1. HfO2 on Si(001), Hf atom (bonded to 6 O at 2.01 to 2.11 Å; 6.9 Å into the amorphous HfO2 from the interface) in a stack: PBEsol ΔSCF on HSE06 geometries (remark: atoms' shifts narrowly missed their lab check; one small model of the interface; the frozen core made Hf's shifts 21% too large in test molecules) core-level shift (CLS) of Hf 4f from its mean binding energy at interior sites of the amorphous HfO2 -0.41 eV, Hf 4f XPS shift (initial-state part, referenced to the average peak position inside the amorphous HfO2 film) -0.48 eV, total minus initial-state Hf 4f core-level shift (both relative to the mean line inside the amorphous HfO2) 0.07 eV
2. dissociation of adsorbed MoF5 into MoF4* and F* on Si-terminated Mo5Si3(110): RPBE//rev-vdW-DF2 (remark: this method puts whole depositions too far uphill) reaction energy with each species adsorbed separately -0.35 eV
3. the gas-phase dissociation SiHFCl2 → SiFCl2 + H: CCSD(T)//ωB97X-D3(BJ) (remark: not checked against measurements) bond dissociation energy at 0 K 4.05 eV
4. unsupported (110) nanosheet comprising 8 cationic layers of orthorhombic Pca21-ZrO2, polar axis along c, 3 H2O adsorbed on each surface per 37 Å² cell: one-shot HSE06 on r2SCAN+rVV10 orbitals and geometries (remark: not checked against measurements; sensitive to the arrangement of H; the k-mesh can miss a band edge) electron affinity from the bulk CBM, averaged over both surfaces 1.01 eV
5. InGaZnO4 (amorphous, low density, 5.53 g/cm³), O atom (bonded to 1 Ga and 3 Zn at 1.93 to 2.36 Å), pristine, quenched model 5: r2SCAN with semicore states (remark: such values missed their lab check; a learned potential made the glass) oxygen-17 quadrupolar coupling C_Q 3.63 MHz
6. GaN, F_N, net magnetization 0 μB (q = +2), 1 μB (q = +1): HISS (remark: one charge is never the lowest (negative U); from an extrapolated curve; such values missed their lab check) energy released on relaxing charge state +1 from the equilibrium geometry of charge state +2 to its own 1.16 eV
7. B- and P-doped silica glass with B:P:Si = 3:2:14 (simulated as Si28B6P4O75), one NH3 molecule: r2SCAN on r2SCAN+rVV10 geometries (remark: not checked against measurements; the glass is a bond-switching model; in some cells a structure isn't fully relaxed) dissolution energy at the most favourable site (referenced to the free gas, negative for binding, 5-cell median) -0.75 eV
8. Al(CH3)3* + WCl5* → Al(CH3)3Cl* + WCl4* on W(110): harmonic transition-state theory on optB88-vdW//rev-vdW-DF2 (remark: the same calculation in rev-vdW-DF2 missed its lab check on barriers; only an estimate, as no saddle converged) log10 of the forward rate constant in s⁻¹ at 200 °C, per site at unit coverages 11.2, log10 of the forward rate constant in s⁻¹ at 300 °C, per site at unit coverages 11.6, log10 of the forward rate constant in s⁻¹ at 400 °C, per site at unit coverages 11.9
9. bare Ru(0001) vs. a-SiO2 (4.1 OH/nm²), initial uptake of tricarbonyl(1,3-cyclohexadiene)ruthenium after the inhibitor bis(dimethylamino)dimethylsilane (100 Pa; a full layer wherever it stays), precursor gas at 10 Pa: transition-state theory on rev-vdW-DF2//r2SCAN+rVV10 (no better than guessing on published processes) (remark: this method missed its lab check on sticking probabilities; first steps on ideal surfaces, not a film's selectivity; one patch of a glass that a learned potential made; the slab has a lower form; this approach missed its lab check on selectivity; uptake on Ru(0001) is rough; uptake on SiO2 may be too high) base-10 logarithm of the uptake rate on Ru(0001) relative to SiO2 at 150 °C 5.4, base-10 logarithm of the uptake rate on Ru(0001) relative to SiO2 at 250 °C 4.0
10. gas-phase MnH(CO)4⁺ production via e⁻ + MnH(CO)5 → MnH(CO)4⁺ + CO + 2e⁻: r2SCAN-D4//ωB97X-D3(BJ) (remark: not checked against measurements; a ground state's spin is unsure) minimum energy thermochemically required for the reaction at 0 K 10.92 eV
11. H-terminated Si(111) with one H per top-layer Si atom, etch step (*Si)3SiF + HCl(g) → (*Si)2SiClF + *SiH (HCl breaking the Si-Si back bond), surface area of 1.15 nm² per cell: transition-state theory on HSE06-D3(BJ)//r2SCAN+rVV10 (remark: r2SCAN+rVV10 missed its lab check on barriers) log10 of the gas-surface reaction rate per open site in s⁻¹ at 1 Torr and 25 °C, gas phase as the initial state -24.8, log10 of the gas-surface reaction rate per open site in s⁻¹ at 1 Torr and 250 °C, gas phase as the initial state -12.9, log10 of the gas-surface reaction rate per open site in s⁻¹ at 1 Torr and 600 °C, gas phase as the initial state -6.4, log10 of the rate coefficient in s⁻¹ for crossing the activation barrier from the adsorbed state, 25 °C -19.2, log10 of the rate coefficient in s⁻¹ for crossing the activation barrier from the adsorbed state, 250 °C -5.9
12. second transition state in the aqueous oxidation of the Si-H bond of Si(OH)F2-H by HO2⁻, 3 further explicit waters, etchant at 1 mol/L, multistep oxidation; at this point: H-O forms, Si-H breaks, O-O breaks and H transfer: ωB97M-V/SMD//B3LYP-D4 (remark: probably too high, as this functional overestimates saddles with a long O-O bond) Wiberg index of the scissile Si–H bond to the leaving group 0.47, q_IAO(central Si) 1.83 e, IAO atomic charge on the departing H atom -0.16 e
13. amorphous organosilicate dielectric (SiCOH) averaging 0.33 methyl groups per silicon atom (simulated as Si30C10O55H30), reaction Si-O + H2O → Si-OH + H-O of one molecule with one Si-O bond, one representative site, d(Si–O) = 1.6 Å, ∠Si–O–Si = 145°, attacked Si bound to 4 O, leaving O to 2 Si: r2SCAN on r2SCAN+rVV10 geometries (remark: barely checked against measurements; the glass is a bond-switching model; probably about 0.2 eV too low, to judge by coupled cluster on molecules) ETS (vs. free gas + empty glass) 1.37 eV, energy barrier relative to the most stable pre-reaction complex at the bond 1.58 eV
14. gas-phase dissociative electron attachment e⁻ + AlMeF2 → AlMeF + F⁻: PBE0-D3(BJ)//ωB97X-D3(BJ) (remark: not checked against measurements) minimum energy thermochemically required for the reaction at 0 K 3.32 eV
15. alpha-Al2O3 [R-3c], Zn_i, N_defect = 1e20 cm^-3, charge state +2, free-carrier scattering omitted: r2SCAN + T-matrix and Boltzmann transport (remark: this method missed its lab check on dopants that give free carriers; the defect's scattering is probably a little low) in-plane (⊥ c) lattice thermal conductivity at 300 K 28.7 W/mK, c-axis lattice thermal conductivity κL at 300 K 30.2 W/mK
16. elementary step CH3CH(CH)NCHCNC(CH2)CH2* + O* → CH3CH(C)NCHCNC(CH2)CH2* + OH* on Ni(111): rev-vdW-DF2 (remark: this method missed its lab check) reaction barrier referenced to the separately adsorbed reactants 1.33 eV
17. Pca2_1 Hf0.5Zr0.5O2:(Y,Gd) with 6.25% Y and 6.25% Gd on the cation sublattice and 3.12% charge-compensating V_O on the O sublattice, zero stress, single Hf14Zr14Y2Gd2O62 SQS, single domain, axis 1 ∥ long axis, axis 3 ∥ P (fluorite reference): r2SCAN (remark: not checked against measurements) C44 74 GPa, C55 60 GPa, C66 97 GPa
18. reaction Al(hfac)(CH3)* → Al(CH3)* + hfac* on Rh(211), hfac: hexafluoroacetylacetonate: harmonic transition-state theory on rev-vdW-DF2 (remark: this method missed its lab check on barriers) log10 k_fwd (s⁻¹) at 200 °C 0.8, log10 k_fwd (s⁻¹) at 300 °C 3.1, log10 k_fwd (s⁻¹) at 400 °C 4.7, log10 kb (s⁻¹ per site, unit coverages) at 300 °C 8.1
19. amorphous In-Ga-Zn-O (In:Ga:Zn = 3:1:1), O atom (neighbours In at 2.07 Å (which has 5 O), In at 2.18 Å (6 O), In at 2.25 Å (6 O)), defect-free quenched configuration #4, spectral broadening 1 eV, measured ZnO peak used as the energy calibration standard: r2SCAN with a full core hole (remark: such values missed their lab check; a learned potential made the glass) oxygen K-edge photoabsorption onset (defined by σ reaching 0.25 Mb) 530.67 eV, centre of gravity of the oxygen K-edge X-ray absorption spectrum over 528–548 eV 537.89 eV, O K-edge NEXAFS peak position (1st of 2) 532.7 eV, energy of the 2nd of 2 peaks in the O K-edge XANES 537.3 eV
20. Ge, Ca diffusing interstitially, path: the lowest for long-range travel, charge +2: r2SCAN E_mig 1.42 eV
21. gas-phase bond fission of HfCl3Br yielding HfCl3 + Br: PBE0-D3(BJ)//ωB97X-D3(BJ) (remark: not checked against measurements) bond dissociation energy at 0 K 4.51 eV
22. α-cristobalite SiO2(101) surface with 4.9 single silanol groups per nm², Hf atom (in Cl3H3HfO4Ta; bonded to 2 O and 3 Cl, and to O of the surface) of the adsorbed product of the step Ta-O-H* + HfCl4 → Ta-O-HfCl3* + HCl (earlier: TaCl5 binds at O-H and loses Cl as HCl, then H2O replaces the grafted group's Cl with OH, releasing HCl (four times)), at a coverage of 0.61/nm²: r2SCAN ΔSCF on r2SCAN+rVV10 geometries (remark: its lab check passed, but had no case like this; its calibration, in a metal, may not carry over; the product may have lower forms; less sure for a transition metal in a compound) Hf 4f7/2 core ionization energy (relative to the vacuum level of the surface with no adsorbate, calibrated using one experimental peak) 22.89 eV
23. dissociation of adsorbed CH3OH into CH2OH* and H* on Si-terminated Mo3Si(110): harmonic transition-state theory on rev-vdW-DF2 (remark: this method missed its lab check on barriers; the barrier may be too low, as DFT didn't follow the whole path) log10 k_fwd (s⁻¹) at 200 °C 0.0, log10 k_fwd (s⁻¹) at 300 °C 2.2, log10 k_fwd (s⁻¹) at 400 °C 3.8, log10 kb (s⁻¹ per site, unit coverages) at 300 °C 5.2, log10 of the fraction of gas-phase collisions with the surface that lead to reaction at 300 °C -8.2
24. unsupported (111) nanosheet comprising 5 cationic layers of orthorhombic Pca21-HfO2, polar axis along c, 4 HF adsorbed on each surface per 45 Å² cell: r2SCAN+rVV10 (remark: not checked against measurements) mean Bader charge of the cations in cation layer 1 from the face the polarization points toward 2.69 e, mean Bader charge of the cations in cation layer 2 from the face the polarization points toward 2.67 e, mean Bader charge of the cations in cation layer 3 from the face the polarization points toward 2.66 e, mean Bader charge of the cations in cation layer 4 from the face the polarization points toward 2.66 e, mean Bader charge of the cations in cation layer 5 from the face the polarization points toward 2.70 e
25. dication [Mg(NH2OH)(H2O)5]²⁺ in water, octahedral, singlet, ligand bound by 1 O on N, protonated at amine N; ligand, in any protonation state: hydroxylamine: B3LYP-D4/C-PCM with no outer waters O-H bond distance (most positive H) 0.971 Å, zero-point energy correction 434.6 kJ/mol, CN(Mg) 6
26. O in place of N at the 180° domain wall on (10-10) in wurtzite GaN, the zigzag inversion boundary IDB*, charge +1, one defect per 99 Å² of wall, wall moving held flat: r2SCAN+rVV10 (remark: not checked against measurements; the path didn't fully converge; uncorrected for its images' field, which can attract the wall) barrier to the wall stepping through the defect in the more favorable direction 3.124 eV, energy barrier for the domain wall to step through the defect in the harder direction 3.400 eV, maximum cumulative energy rise as the domain wall passes the defect, easier direction 3.639 eV, overall activation energy for the domain wall to cross the defect, harder direction 3.651 eV
27. I⁺ fragment ion production via e⁻ + WI6 → WI5 + I⁺ + 2e⁻ in the gas phase: B2GP-PLYP-D3(BJ)//ωB97X-D3(BJ) (remark: not checked against measurements; includes a large, rough spin-orbit shift; the neutral has a lower form) minimum energy thermochemically required for the reaction at 0 K 11.44 eV
28. substitutional N on the O site in amorphous In-Ga-O (In:Ga = 1:5), at the position of a host O atom formerly bound to Ga (1.85 Å), Ga (1.90 Å) and Ga (1.91 Å): DD-PBE0 (remark: a learned potential made the glass; not checked against measurements, and a related check on crystals missed; a single hole may be bound too weakly; one site in one model) (0/+) thermodynamic transition level below the conduction band edge 1.89 eV, (-/0) thermodynamic transition level below the conduction band edge 2.40 eV, (0/+) thermodynamic transition level above the valence band edge 2.56 eV, (-/0) thermodynamic transition level above the valence band edge 2.05 eV
29. trigonal Te [P3121], interstitial Si, in the growth that favours it most, with chemical potentials relative to the elements of -0.24 eV for Si: r2SCAN+rVV10 with HSE06 band edges (remark: an unsure finite-size correction; a lower state may be missing; not checked against measurements) ΔEf(q = +2) with the Fermi energy at the VBM 1.63 eV, ΔEf(q = +1) with the Fermi energy at the VBM 1.87 eV, ΔEf(q = 0) with the Fermi energy at the VBM 2.15 eV, ΔEf(q = -2) with the Fermi energy at the VBM 3.38 eV, formation energy (EF = Eg/2) 2.15 eV
30. isolated neutral Sn–Pb diatomic system, lowest electronic state found, relative to the separated-atom limit: scalar-relativistic Hartree-Fock (remark: not checked against measurements; lacks spin-orbit coupling, which matters here) potential energy of interaction with the atoms 1.2 Å apart 150.3 eV, potential energy of interaction with the atoms 1.3 Å apart 97.60 eV, potential energy of interaction with the atoms 1.4 Å apart 64.04 eV, potential energy of interaction with the atoms 1.5 Å apart 42.40 eV, potential energy of interaction with the atoms 1.6 Å apart 28.28 eV, potential energy of interaction with the atoms 1.8 Å apart 12.74 eV
31. t-HfO2:Al (P42/nmc) with 12.5% Al on the cation sublattice and 3.12% charge-compensating V_O on the O sublattice, Hf28Al4O62 SQS supercell, one configuration, matched to the polar phase's (001) plane at -2% biaxial strain, own lowest-energy orientation: r2SCAN+rVV10 (remark: this method missed its lab check; the tetragonal cell is distorted, and is tetragonal only on average) mean static dielectric constant at fixed strain 28.0, static εr normal to the film (constant strain, C4 axis along the film normal) 18.0, lowest principal clamped static permittivity ε^S 17.6, intermediate principal clamped static permittivity ε^S 22.4, maximum principal value of the clamped static dielectric tensor (constant strain) 43.9
32. the reaction CH3CH(CH3)NCH* → CH3C(CH3)NCH* + H* on Ni/Si-terminated NiSi(111): optB88-vdW//rev-vdW-DF2 (remark: the same calculation in rev-vdW-DF2 missed its lab check) activation barrier relative to the adsorbed reactant 1.03 eV